Relaxed structures from a DFT study of Au on B's site in Al7BN8 (Cm)

They can include metastable forms and reference structures, such as a clean host or a free molecule. Learned potentials proposed many of the starting structures, and made any amorphous part.

A periodic cell (Al42AuB5N48, charge -2), relaxed in HSE06:
96
Lattice="9.7657 0 0.0055 4.8829 -9.1373 0.0027 -0.0177 0 -10.5579" pbc="T T T"
Al 5.006 -6.072 -10.532
Al 9.735 -6.102 -10.536
N 12.9 -6.077 -10.525
N 8.017 -3.061 -10.529
Al 9.889 -3.066 -10.53
Al 4.852 -3.036 -10.54
Al 0.013 0 -10.542
N 3.126 0 -10.536
Al 5.01 -0.001 -10.541
Al 7.375 -7.596 -9.68
N 10.426 -7.6 -9.684
Al 12.27 -7.581 -9.66
Al 7.388 -1.557 -9.663
Al 2.492 -1.543 -9.685
N 5.544 -1.538 -9.687
N 5.48 -7.619 -9.634
Al 2.486 -4.6 -9.617
N 10.362 -4.607 -9.612
N 5.479 -4.531 -9.614
Al 7.368 -4.537 -9.615
N 10.363 -1.518 -9.633
N 8.139 -7.216 -8.079
N 3.258 -1.926 -8.086
Al 4.86 -7.561 -7.865
Al 9.921 -7.58 -7.882
Al 5.039 -1.559 -7.885
Al 9.745 -1.575 -7.863
N 12.721 -7.444 -7.808
N 3.018 -4.787 -7.767
Al 4.925 -4.563 -7.835
Al 9.808 -4.575 -7.833
N 7.899 -4.351 -7.765
N 7.84 -1.693 -7.812
Au 2.443 -0.007 -7.128
N 5.095 -9.136 -7.012
N 5.534 -6.083 -6.991
N 10.614 -6.068 -6.979
B 12.209 -6.094 -7.017
Al 7.38 -6.005 -6.984
Al 2.497 -3.133 -6.987
N 5.733 -3.071 -6.982
N 10.418 -3.054 -6.99
B 7.326 -3.044 -7.019
N 5.551 -0.001 -6.981
Al 7.456 -0.001 -6.956
N 12.766 -6.103 -5.372
N 7.884 -3.035 -5.375
Al 4.887 -6.1 -5.27
Al 5.01 -3.048 -5.25
Al 9.771 -3.038 -5.268
N 8.01 -6.083 -5.242
Al 9.892 -6.09 -5.247
N 3.128 -3.055 -5.245
Al 0.043 0 -5.213
Al 4.926 -0.001 -5.209
N 7.933 0 -5.164
N 3.139 0 -4.861
Al 2.503 -4.555 -4.367
N 5.504 -4.598 -4.35
Al 7.386 -4.583 -4.364
N 5.485 -7.59 -4.332
Al 7.379 -7.558 -4.285
N 10.409 -7.594 -4.32
Al 12.259 -7.624 -4.32
N 10.387 -4.54 -4.348
Al 2.497 -1.58 -4.288
N 5.527 -1.544 -4.323
Al 7.377 -1.514 -4.323
N 10.368 -1.547 -4.33
Al 4.963 -7.621 -2.555
Al 9.832 -7.589 -2.565
Al 4.959 -4.56 -2.576
Al 9.842 -4.579 -2.574
Al 4.949 -1.549 -2.569
Al 9.847 -1.517 -2.552
N 12.814 -7.747 -2.475
N 7.928 -4.671 -2.529
N 3.046 -4.467 -2.532
N 3.032 -1.721 -2.453
N 7.932 -1.391 -2.478
N 7.915 -7.416 -2.449
N 5.707 -6.079 -1.728
B 7.359 -6.075 -1.697
N 10.432 -6.081 -1.696
Al 12.271 -6.088 -1.684
B 2.477 -3.062 -1.7
N 5.55 -3.057 -1.699
N 10.59 -3.059 -1.726
Al 7.389 -3.049 -1.688
N 0.684 0 -1.709
Al 2.525 0 -1.717
N 5.712 0 -1.743
B 7.358 0 -1.708
N 7.852 -6.047 -0.174
N 2.97 -3.091 -0.178
N 7.904 0 -0.124

A periodic cell (Al42AuB5N48, charge +2, net moment 2 μB), relaxed in DD-RSH-CAM with forces of up to 0.12 eV/Å left:
96
Lattice="9.7657 0 0.0055 4.8829 -9.1373 0.0027 -0.0177 0 -10.5579" pbc="T T T"
Al 5.007 -0.001 -10.551
Al 4.996 -6.072 -10.546
N 12.898 -6.092 -10.537
Al 9.878 -3.066 -10.543
N 8.015 -3.046 -10.539
N 3.117 0 -10.521
Al 7.334 -7.581 -9.785
Al 2.451 -1.558 -9.789
N 10.401 -7.588 -9.681
Al 12.263 -7.591 -9.695
N 5.516 -1.551 -9.683
Al 7.378 -1.548 -9.698
N 5.473 -7.632 -9.638
Al 2.477 -4.626 -9.649
N 10.363 -4.599 -9.62
N 5.48 -4.539 -9.623
Al 7.36 -4.514 -9.647
N 10.355 -1.506 -9.635
N 8.055 -7.287 -8.054
N 3.17 -1.851 -8.058
Al 4.878 -7.547 -7.889
Al 9.948 -7.516 -7.919
Al 4.938 -4.591 -7.857
Al 9.822 -4.548 -7.854
Al 5.064 -1.621 -7.922
Al 9.759 -1.59 -7.887
N 12.732 -7.516 -7.804
N 3.029 -4.779 -7.794
N 7.913 -4.361 -7.79
N 7.842 -1.626 -7.804
Au 7.574 -9.136 -7.015
N 5.529 -6.098 -6.991
N 10.607 -6.06 -6.988
B 12.215 -6.082 -6.977
Al 7.348 -5.934 -6.954
Al 2.465 -3.204 -6.958
N 5.723 -3.078 -6.993
B 7.332 -3.052 -6.981
N 10.411 -3.038 -6.989
N 0.64 0 -7.003
N 5.29 0 -6.995
Al 7.329 0 -6.974
N 12.748 -6.095 -5.4
N 7.865 -3.042 -5.404
Al 4.87 -6.089 -5.271
N 8.004 -6.094 -5.251
N 3.121 -3.044 -5.255
Al 9.753 -3.048 -5.268
N 7.952 -0.001 -5.251
Al 9.89 -6.083 -5.242
Al 5.008 -3.055 -5.245
Al 0.059 0.001 -5.176
Al 4.958 0 -5.143
N 3.077 0 -4.903
Al 2.492 -4.554 -4.358
N 5.496 -4.6 -4.36
Al 7.375 -4.582 -4.355
N 10.379 -4.538 -4.357
N 5.471 -7.585 -4.337
N 10.404 -7.606 -4.331
Al 12.269 -7.624 -4.337
N 10.354 -1.552 -4.335
N 5.521 -1.532 -4.335
Al 7.386 -1.514 -4.34
Al 7.336 -7.483 -4.235
Al 2.452 -1.654 -4.239
Al 9.853 -7.587 -2.554
Al 4.961 -4.561 -2.581
Al 9.843 -4.578 -2.579
Al 4.969 -1.551 -2.557
N 12.805 -7.747 -2.506
Al 4.946 -7.622 -2.548
N 7.931 -7.449 -2.458
N 7.925 -4.687 -2.529
N 3.041 -4.449 -2.531
N 3.049 -1.685 -2.463
Al 9.831 -1.516 -2.545
N 7.924 -1.391 -2.509
N 5.716 -6.084 -1.734
B 7.348 -6.055 -1.712
N 10.44 -6.076 -1.714
Al 12.273 -6.089 -1.698
B 2.464 -3.089 -1.713
N 5.557 -3.061 -1.717
N 10.599 -3.054 -1.731
Al 7.389 -3.049 -1.701
N 0.678 0.001 -1.715
Al 2.513 0 -1.71
N 5.709 0 -1.745
B 7.344 -0.001 -1.727
N 7.871 -6.04 -0.159
N 2.987 -3.1 -0.164
N 7.881 -0.002 -0.14
Al 9.772 -6.077 -0.013
Al 4.889 -3.062 -0.017
Al 0.002 0 -0.01

A periodic cell (Al42AuB5N48, charge +1, net moment 1 μB), relaxed in DD-RSH-CAM:
96
Lattice="9.7657 0 0.0055 4.8829 -9.1373 0.0027 -0.0177 0 -10.5579" pbc="T T T"
Al 4.991 -6.076 -10.547
N 12.89 -6.097 -10.537
Al 9.874 -3.064 -10.545
N 8.007 -3.044 -10.54
N 3.112 -0.001 -10.493
Al 5.001 -0.001 -10.542
Al 7.348 -7.557 -9.737
N 10.394 -7.584 -9.679
Al 12.257 -7.594 -9.683
Al 2.464 -1.585 -9.741
N 5.51 -1.556 -9.683
Al 7.374 -1.547 -9.687
N 5.475 -7.625 -9.644
Al 2.473 -4.629 -9.64
N 10.356 -4.599 -9.62
N 5.473 -4.54 -9.623
Al 7.356 -4.511 -9.637
N 10.358 -1.515 -9.642
N 8.03 -7.239 -8.009
N 3.147 -1.904 -8.015
Al 4.887 -7.557 -7.889
Al 9.9 -7.491 -7.918
Al 4.926 -4.594 -7.852
Al 5.016 -1.649 -7.922
Al 9.769 -1.582 -7.886
N 12.734 -7.517 -7.806
N 3.019 -4.806 -7.784
Al 9.809 -4.546 -7.849
N 7.901 -4.336 -7.781
N 7.847 -1.625 -7.808
Au 2.737 -0.006 -7.279
N 0.648 0.001 -7.058
N 5.521 -6.094 -6.988
N 10.605 -6.059 -6.986
B 12.213 -6.088 -6.99
Al 7.347 -5.926 -6.953
Al 2.464 -3.214 -6.956
N 5.722 -3.079 -6.989
B 7.329 -3.05 -6.995
N 10.404 -3.045 -6.985
N 5.281 -0.002 -7.026
Al 7.321 -0.002 -6.995
N 12.749 -6.102 -5.394
N 7.867 -3.04 -5.396
Al 4.87 -6.09 -5.271
Al 9.752 -3.05 -5.269
N 7.965 -0.002 -5.271
N 8.005 -6.082 -5.24
Al 9.89 -6.085 -5.242
N 3.122 -3.059 -5.244
Al 5.007 -3.055 -5.246
Al 0.093 -0.001 -5.229
Al 4.938 -0.002 -5.171
N 3.101 -0.001 -4.842
Al 2.495 -4.563 -4.354
N 5.499 -4.599 -4.358
Al 7.378 -4.578 -4.351
N 10.382 -4.54 -4.355
Al 7.392 -1.507 -4.351
N 5.477 -7.591 -4.349
N 10.409 -7.613 -4.339
Al 12.274 -7.634 -4.348
N 5.527 -1.527 -4.342
N 10.36 -1.548 -4.347
Al 7.345 -7.49 -4.241
Al 2.462 -1.65 -4.246
Al 4.954 -7.627 -2.558
Al 9.854 -7.59 -2.561
Al 4.962 -4.563 -2.583
Al 9.844 -4.577 -2.58
Al 4.97 -1.549 -2.564
Al 9.838 -1.513 -2.556
N 12.809 -7.752 -2.51
N 7.928 -4.682 -2.527
N 3.046 -4.459 -2.529
N 3.049 -1.692 -2.455
N 7.928 -1.389 -2.512
N 7.932 -7.446 -2.449
N 5.711 -6.085 -1.736
B 7.353 -6.06 -1.703
N 10.44 -6.079 -1.716
Al 12.273 -6.094 -1.701
B 2.47 -3.084 -1.705
N 5.557 -3.06 -1.719
N 10.594 -3.053 -1.734
Al 7.39 -3.047 -1.704
N 0.679 -0.001 -1.714
Al 2.515 -0.001 -1.689
N 5.707 0 -1.74
B 7.349 -0.002 -1.726
N 7.864 -6.034 -0.166
N 2.981 -3.108 -0.173
N 7.881 -0.002 -0.141
Al 9.765 -6.078 -0.015
Al 4.881 -3.062 -0.019
Al 0.011 -0.001 -0.004

A periodic cell (Al42AuB5N48), relaxed in DD-RSH-CAM with forces of up to 0.11 eV/Å left:
96
Lattice="9.7657 0 0.0055 4.8829 -9.1373 0.0027 -0.0177 0 -10.5579" pbc="T T T"
Al 4.996 -6.074 -10.543
N 12.893 -6.092 -10.532
Al 9.879 -3.064 -10.54
N 8.01 -3.046 -10.535
N 3.118 0 -10.529
Al 5.003 -0.001 -10.547
Al 7.358 -7.572 -9.74
N 10.411 -7.591 -9.682
Al 12.266 -7.593 -9.677
Al 2.475 -1.567 -9.744
N 5.527 -1.547 -9.686
Al 7.382 -1.545 -9.681
N 5.475 -7.628 -9.643
Al 2.478 -4.616 -9.637
N 10.358 -4.6 -9.617
N 5.475 -4.537 -9.62
Al 7.361 -4.521 -9.634
N 10.357 -1.509 -9.64
N 8.047 -7.228 -8.082
N 3.163 -1.911 -8.086
Al 4.902 -7.565 -7.879
Al 9.87 -7.508 -7.928
Al 4.987 -1.632 -7.931
Al 9.784 -1.573 -7.877
N 12.743 -7.524 -7.799
N 3.019 -4.805 -7.779
Al 4.928 -4.585 -7.848
Al 9.811 -4.553 -7.845
N 7.901 -4.333 -7.776
N 7.857 -1.615 -7.801
N 5.529 -6.092 -6.99
N 10.607 -6.072 -6.991
B 12.215 -6.091 -6.988
Al 7.365 -5.96 -6.98
Al 2.482 -3.178 -6.982
N 5.724 -3.065 -6.995
B 7.332 -3.045 -6.994
N 10.412 -3.046 -6.988
N 0.654 0 -7.014
Au 2.719 -0.002 -7.044
N 5.264 -0.002 -6.996
Al 7.304 -0.001 -6.973
N 12.753 -6.101 -5.394
N 7.871 -3.036 -5.396
Al 4.877 -6.09 -5.273
N 3.123 -3.05 -5.253
Al 5.006 -3.047 -5.251
Al 9.76 -3.048 -5.27
N 7.964 -0.001 -5.255
N 8.005 -6.088 -5.25
Al 9.889 -6.091 -5.248
Al 0.091 0 -5.205
Al 4.885 -0.001 -5.128
N 3.068 0.001 -4.839
Al 2.496 -4.553 -4.366
N 5.498 -4.594 -4.361
Al 7.378 -4.584 -4.364
N 10.382 -4.544 -4.358
N 5.471 -7.582 -4.338
N 10.41 -7.607 -4.33
Al 12.27 -7.631 -4.343
Al 7.357 -7.522 -4.251
Al 2.474 -1.615 -4.254
N 10.354 -1.555 -4.336
N 5.528 -1.531 -4.333
Al 7.388 -1.507 -4.346
Al 4.954 -7.62 -2.555
Al 9.842 -7.584 -2.559
Al 4.961 -4.562 -2.584
Al 9.844 -4.576 -2.581
Al 4.959 -1.554 -2.562
Al 9.838 -1.518 -2.553
N 12.808 -7.75 -2.504
N 7.928 -4.672 -2.537
N 3.046 -4.466 -2.54
N 3.039 -1.717 -2.452
N 7.927 -1.387 -2.506
N 7.923 -7.421 -2.448
N 5.707 -6.081 -1.733
B 7.36 -6.064 -1.706
N 10.44 -6.076 -1.71
Al 12.274 -6.091 -1.697
B 2.477 -3.073 -1.709
N 5.557 -3.061 -1.713
N 10.589 -3.057 -1.73
Al 7.391 -3.047 -1.7
N 0.681 0 -1.721
Al 2.52 0 -1.715
N 5.705 0 -1.745
B 7.348 -0.001 -1.725
N 7.861 -6.034 -0.178
N 2.978 -3.105 -0.182
N 7.89 -0.001 -0.141
Al 9.761 -6.084 -0.006
Al 4.878 -3.054 -0.009
Al 0.016 0 -0.007

A periodic cell (Al42AuB5N48, charge -1, net moment 1 μB), relaxed in DD-RSH-CAM:
96
Lattice="9.7657 0 0.0055 4.8829 -9.1373 0.0027 -0.0177 0 -10.5579" pbc="T T T"
Al 0.007 0 -10.557
Al 5 -6.076 -10.54
N 12.895 -6.087 -10.532
N 8.012 -3.051 -10.536
Al 9.882 -3.063 -10.538
N 3.119 0 -10.531
Al 5.004 -0.001 -10.546
Al 7.369 -7.577 -9.713
N 10.414 -7.595 -9.686
Al 12.262 -7.588 -9.672
Al 2.486 -1.561 -9.718
Al 7.38 -1.55 -9.675
N 5.531 -1.544 -9.689
N 5.479 -7.624 -9.64
Al 2.481 -4.611 -9.632
N 10.359 -4.601 -9.619
N 5.476 -4.536 -9.622
Al 7.363 -4.526 -9.629
N 10.361 -1.514 -9.638
N 8.089 -7.226 -8.081
N 3.205 -1.913 -8.086
Al 4.866 -7.561 -7.877
Al 9.894 -7.548 -7.905
Al 5.012 -1.591 -7.908
Al 9.75 -1.577 -7.875
N 12.73 -7.489 -7.807
N 3.019 -4.798 -7.778
Al 4.929 -4.577 -7.845
Al 9.811 -4.562 -7.842
N 7.9 -4.34 -7.775
N 7.847 -1.648 -7.811
Au 2.573 -0.004 -7.074
N 5.532 -6.09 -6.995
N 10.607 -6.069 -6.989
B 12.21 -6.094 -7.004
Al 7.374 -5.981 -6.989
Al 2.491 -3.157 -6.992
N 5.724 -3.069 -6.992
B 7.326 -3.044 -7.007
N 10.415 -3.047 -6.993
N 0.408 0 -7.02
N 5.444 -0.001 -6.991
Al 7.35 -0.001 -6.969
N 12.759 -6.102 -5.389
N 7.877 -3.035 -5.392
Al 4.883 -6.096 -5.276
N 8.005 -6.086 -5.25
Al 9.889 -6.091 -5.25
N 3.123 -3.051 -5.253
Al 5.006 -3.048 -5.253
Al 9.766 -3.043 -5.273
Al 0.054 0 -5.21
Al 4.906 0 -5.178
N 7.945 0 -5.22
N 3.105 0.001 -4.851
Al 2.5 -4.553 -4.371
N 5.502 -4.596 -4.36
Al 7.382 -4.584 -4.368
N 10.385 -4.542 -4.357
N 5.478 -7.588 -4.34
N 10.409 -7.601 -4.328
Al 12.262 -7.629 -4.338
Al 7.37 -7.543 -4.268
Al 2.488 -1.594 -4.272
N 5.526 -1.537 -4.332
Al 7.38 -1.509 -4.341
N 10.362 -1.55 -4.337
Al 4.959 -7.621 -2.56
Al 9.838 -7.587 -2.566
Al 4.961 -4.561 -2.584
Al 9.843 -4.577 -2.582
Al 4.955 -1.552 -2.57
Al 9.843 -1.517 -2.557
N 12.811 -7.748 -2.496
N 7.919 -7.419 -2.45
N 7.929 -4.67 -2.537
N 3.046 -4.468 -2.54
N 3.036 -1.718 -2.454
N 7.93 -1.39 -2.499
N 5.705 -6.08 -1.733
B 7.36 -6.07 -1.704
N 10.437 -6.078 -1.707
Al 12.273 -6.09 -1.695
B 2.477 -3.067 -1.707
N 5.554 -3.059 -1.711
N 10.588 -3.057 -1.73
Al 7.39 -3.047 -1.699
N 0.681 0 -1.718
Al 2.521 0 -1.714
N 5.707 0 -1.746
B 7.352 0 -1.72
N 7.859 -6.038 -0.179
N 2.976 -3.1 -0.182
N 7.897 0 -0.135
Al 9.758 -6.091 0.003
Al 4.876 -3.047 -0.001

A periodic cell (Al42AuB5N48, charge -2), relaxed in DD-RSH-CAM:
96
Lattice="9.7657 0 0.0055 4.8829 -9.1373 0.0027 -0.0177 0 -10.5579" pbc="T T T"
Al 5.004 -6.074 -10.531
Al 9.737 -6.099 -10.538
N 12.898 -6.079 -10.526
N 8.015 -3.059 -10.53
Al 9.887 -3.064 -10.529
Al 4.855 -3.039 -10.542
Al 0.015 0 -10.541
N 3.124 0 -10.53
Al 5.009 -0.001 -10.539
Al 7.379 -7.586 -9.683
N 10.424 -7.6 -9.686
Al 12.265 -7.58 -9.662
Al 2.496 -1.552 -9.687
Al 7.383 -1.557 -9.665
N 5.542 -1.539 -9.689
N 5.482 -7.619 -9.632
Al 2.485 -4.602 -9.62
N 10.362 -4.604 -9.613
N 5.479 -4.533 -9.616
Al 7.367 -4.534 -9.618
N 10.366 -1.519 -9.63
N 8.14 -7.206 -8.086
N 3.259 -1.936 -8.093
Al 4.853 -7.564 -7.863
Al 9.916 -7.574 -7.885
Al 5.034 -1.565 -7.888
Al 9.738 -1.572 -7.861
N 12.717 -7.445 -7.811
N 3.018 -4.788 -7.769
Al 4.927 -4.567 -7.837
Al 9.809 -4.571 -7.834
N 7.899 -4.35 -7.768
N 7.836 -1.691 -7.814
Au 2.452 -0.007 -7.112
N 5.082 -9.136 -7.013
N 5.536 -6.087 -6.992
N 10.612 -6.066 -6.98
B 12.207 -6.093 -7.02
Al 7.383 -6.003 -6.989
Al 2.5 -3.135 -6.992
N 5.73 -3.073 -6.983
N 10.419 -3.05 -6.991
B 7.323 -3.044 -7.022
N 5.542 -0.001 -6.982
Al 7.45 0 -6.956
N 12.769 -6.102 -5.37
N 7.887 -3.035 -5.374
Al 4.89 -6.101 -5.271
Al 9.773 -3.037 -5.268
N 8.009 -6.085 -5.243
Al 9.893 -6.09 -5.247
N 3.127 -3.052 -5.246
Al 5.01 -3.049 -5.25
Al 0.034 0 -5.217
Al 4.927 -0.001 -5.202
N 7.926 0 -5.163
N 3.147 0 -4.84
Al 2.504 -4.553 -4.368
N 5.505 -4.598 -4.351
Al 7.386 -4.584 -4.366
N 5.485 -7.593 -4.333
Al 7.382 -7.56 -4.28
N 10.41 -7.592 -4.319
Al 12.257 -7.624 -4.321
N 10.388 -4.54 -4.348
Al 2.499 -1.577 -4.282
N 5.528 -1.546 -4.322
Al 7.375 -1.514 -4.324
N 10.369 -1.544 -4.331
Al 4.965 -7.623 -2.556
Al 9.834 -7.588 -2.565
Al 4.961 -4.561 -2.577
Al 9.844 -4.578 -2.575
Al 4.951 -1.55 -2.568
Al 9.848 -1.516 -2.553
N 12.815 -7.744 -2.477
N 7.93 -4.668 -2.532
N 3.048 -4.469 -2.535
N 7.934 -1.393 -2.48
N 7.916 -7.417 -2.447
N 3.033 -1.72 -2.45
N 5.706 -6.08 -1.726
B 7.36 -6.076 -1.695
N 10.434 -6.08 -1.697
Al 12.273 -6.088 -1.685
B 2.478 -3.062 -1.698
N 5.552 -3.058 -1.701
N 10.589 -3.058 -1.724
Al 7.39 -3.049 -1.689
N 0.684 0 -1.708
Al 2.524 0 -1.71
N 5.711 0 -1.741
B 7.359 0 -1.707
N 7.856 -6.044 -0.174
N 2.974 -3.094 -0.178
N 7.906 0 -0.12

A periodic cell (Al42AuB5N48, net moment 2 μB), relaxed in DD-RSH-CAM:
96
Lattice="9.7657 0 0.0055 4.8829 -9.1373 0.0027 -0.0177 0 -10.5579" pbc="T T T"
Al 4.999 -6.077 -10.539
N 12.895 -6.09 -10.534
Al 9.883 -3.06 -10.539
N 8.014 -3.047 -10.538
Al 0.003 0.001 -10.55
N 3.115 -0.001 -10.508
Al 5.004 0 -10.54
Al 7.364 -7.57 -9.714
N 10.399 -7.587 -9.678
Al 12.256 -7.587 -9.674
Al 2.483 -1.578 -9.724
N 5.524 -1.549 -9.686
Al 7.377 -1.55 -9.678
N 5.482 -7.624 -9.631
Al 2.481 -4.617 -9.637
N 10.362 -4.598 -9.62
N 5.477 -4.537 -9.623
Al 7.361 -4.517 -9.633
N 10.365 -1.513 -9.631
N 3.199 -1.907 -8.052
N 8.07 -7.266 -8.017
Al 4.858 -7.551 -7.875
Al 9.915 -7.545 -7.895
Al 5.028 -1.604 -7.907
Al 9.745 -1.586 -7.875
N 12.726 -7.491 -7.808
N 3.02 -4.801 -7.782
Al 4.929 -4.58 -7.847
Al 9.815 -4.558 -7.845
N 7.905 -4.347 -7.781
N 7.847 -1.652 -7.81
Au 2.6 -0.018 -7.166
N 5.297 -9.135 -7.014
N 5.529 -6.089 -6.99
N 10.605 -6.065 -6.986
B 12.21 -6.095 -7.001
Al 7.364 -5.958 -6.972
Al 2.485 -3.182 -6.985
N 5.727 -3.075 -6.989
B 7.327 -3.044 -7.003
N 10.415 -3.048 -6.989
N 5.454 -0.006 -7.006
Al 7.358 -0.004 -6.978
N 12.754 -6.102 -5.388
N 7.873 -3.034 -5.39
Al 4.877 -6.093 -5.273
N 3.122 -3.054 -5.254
Al 5.006 -3.051 -5.252
Al 9.762 -3.042 -5.271
Al 4.922 -9.135 -5.202
Al 9.843 -9.135 -5.205
N 8.004 -6.079 -5.245
Al 9.888 -6.084 -5.247
N 7.936 0.001 -5.223
N 7.987 -9.129 -4.948
Al 2.497 -4.555 -4.366
N 5.499 -4.597 -4.356
Al 7.379 -4.578 -4.36
N 10.382 -4.538 -4.354
N 5.48 -7.591 -4.34
N 10.398 -7.606 -4.33
Al 12.259 -7.626 -4.336
Al 7.357 -7.514 -4.271
Al 2.476 -1.618 -4.279
N 5.514 -1.528 -4.334
Al 7.376 -1.509 -4.339
N 10.365 -1.542 -4.341
Al 4.957 -7.623 -2.555
Al 9.847 -7.589 -2.559
Al 4.961 -4.56 -2.582
Al 9.844 -4.576 -2.579
Al 4.964 -1.546 -2.564
Al 9.842 -1.513 -2.554
N 12.81 -7.746 -2.499
N 7.925 -7.446 -2.462
N 7.928 -4.68 -2.529
N 3.045 -4.457 -2.537
N 3.043 -1.685 -2.471
N 7.929 -1.389 -2.502
N 5.561 -9.136 -1.707
Al 7.398 -9.136 -1.69
N 10.593 -9.136 -1.737
B 12.235 -9.136 -1.714
N 5.711 -6.083 -1.732
B 7.354 -6.067 -1.705
N 10.438 -6.078 -1.71
Al 12.274 -6.088 -1.696
B 2.472 -3.073 -1.712
N 5.556 -3.057 -1.715
N 10.594 -3.053 -1.733
Al 7.391 -3.047 -1.698
N 7.865 -6.042 -0.166
N 2.981 -3.099 -0.184
N 12.775 -9.136 -0.128
Al 9.766 -6.083 -0.002
Al 4.882 -3.052 -0.007

A periodic cell (Al42AuB5N48, charge +1, net moment 3 μB), relaxed in DD-RSH-CAM:
96
Lattice="9.7657 0 0.0055 4.8829 -9.1373 0.0027 -0.0177 0 -10.5579" pbc="T T T"
Al 5.001 -6.078 -10.546
N 12.899 -6.092 -10.539
Al 9.884 -3.063 -10.544
N 8.016 -3.048 -10.542
N 3.118 -0.002 -10.522
Al 5.006 -0.002 -10.549
Al 7.352 -7.583 -9.756
Al 2.469 -1.558 -9.758
N 10.399 -7.588 -9.683
Al 12.256 -7.588 -9.69
N 5.515 -1.552 -9.686
Al 7.372 -1.553 -9.692
N 5.48 -7.63 -9.634
Al 2.48 -4.623 -9.649
N 10.365 -4.599 -9.625
N 5.483 -4.541 -9.627
Al 7.363 -4.517 -9.646
N 10.363 -1.51 -9.631
N 8.086 -7.32 -8.037
N 3.203 -1.819 -8.039
Al 9.964 -7.556 -7.899
Al 4.839 -7.547 -7.89
Al 4.942 -4.589 -7.856
Al 9.825 -4.552 -7.853
Al 5.081 -1.584 -7.902
Al 9.722 -1.593 -7.888
N 12.716 -7.483 -7.813
N 3.03 -4.77 -7.796
N 7.914 -4.372 -7.793
N 7.831 -1.657 -7.815
N 5.534 -6.104 -6.998
N 10.603 -6.058 -6.99
B 12.208 -6.084 -6.994
Al 7.362 -5.962 -6.969
Al 2.479 -3.178 -6.973
N 5.72 -3.082 -6.994
B 7.325 -3.054 -6.997
N 10.417 -3.035 -6.996
N 0.394 -0.002 -7.012
Au 2.519 -0.001 -7.036
N 5.456 -0.001 -6.995
Al 7.362 -0.001 -6.974
N 12.752 -6.097 -5.4
N 7.869 -3.042 -5.403
Al 4.876 -6.097 -5.276
N 8.002 -6.094 -5.253
N 3.12 -3.047 -5.257
Al 9.759 -3.043 -5.274
Al 9.888 -6.084 -5.247
Al 5.006 -3.057 -5.25
Al 0.017 -0.001 -5.185
Al 4.976 -0.001 -5.193
N 7.926 -0.002 -5.222
N 3.111 -0.002 -4.937
Al 2.495 -4.554 -4.365
N 5.498 -4.603 -4.362
Al 7.377 -4.586 -4.362
N 10.38 -4.537 -4.359
N 5.48 -7.595 -4.344
N 10.397 -7.604 -4.331
Al 12.257 -7.624 -4.336
Al 7.354 -7.511 -4.254
Al 2.471 -1.631 -4.257
N 5.515 -1.537 -4.335
Al 7.374 -1.517 -4.338
N 10.363 -1.545 -4.342
Al 4.954 -7.624 -2.556
Al 9.85 -7.59 -2.56
Al 4.963 -4.562 -2.585
Al 9.845 -4.578 -2.582
Al 4.967 -1.551 -2.563
Al 9.838 -1.516 -2.554
N 12.81 -7.746 -2.503
N 7.929 -7.451 -2.461
N 7.928 -4.687 -2.532
N 3.045 -4.452 -2.534
N 3.046 -1.689 -2.464
N 7.928 -1.393 -2.505
N 5.715 -6.086 -1.736
B 7.352 -6.064 -1.712
N 10.44 -6.078 -1.715
Al 12.274 -6.089 -1.701
B 2.469 -3.077 -1.715
N 5.557 -3.061 -1.717
Al 7.391 -3.051 -1.704
N 10.598 -3.054 -1.733
N 0.678 -0.001 -1.714
Al 2.514 -0.001 -1.705
N 5.711 -0.001 -1.745
B 7.348 -0.002 -1.725
N 7.87 -6.045 -0.161
N 2.987 -3.096 -0.164
N 7.887 -0.002 -0.136
Al 9.771 -6.082 -0.011
Al 4.888 -3.059 -0.013
Al 0.012 -0.001 -0.002
